In6Se5S, sheet, -1.2% biaxial strain in its plane
functional: DFT (PBEsol)
energy relative to the unstrained cell: 2.267 meV/atom
mean in-plane stress, positive in tension: -0.891 N/m